DFT results

r2SCAN run on PdCo2Pt5Ni2 [No. 10], under uniaxial strain of +1% in the [100] direction finished: longest Ni bond length in the first coordination shell = 2.769 Å, mean ε_trans = -0.269 %